DFT results

crystal, case, functional, remark, ⁶⁷Zn C_Q [MHz]
a-InGaZnO4 obtained at a quenching rate of 270 K ps⁻¹, "Zn atom (bonded to 4 O; to 3 O without the defect; 2.08 Å from the defect) at an O vacancy (charge +2; the missing O was bonded to 1 In and 3 Zn; nearest metals Zn at 1.9 Å, Zn at 2.1 Å, In at 2.6 Å, Zn at 2.9 Å and Ga at 3.3 Å)", HSE06 on r2SCAN geometries, such values missed their lab check; a learned potential made the glass; includes a lasting rearrangement of the glass, 28.9